Simulation summary

- rhombohedral LiNbO3 (R3c), strontium-on-niobium substitution (Sr_Nb): DD-RSH-CAM distance between Sr and its nearest neighbor O in the -3 charge state 2.27 Å, displacement of Sr from the lattice site in charge state -3 0.06 Å
- trigonal YOF, strontium-on-yttrium substitution (Sr_Y): DD-RSH-CAM (remark: this charge state isn't settled) distance between Sr and its nearest neighbor O in the -1 charge state 2.45 Å, displacement of Sr from the lattice site in charge state -1 0.10 Å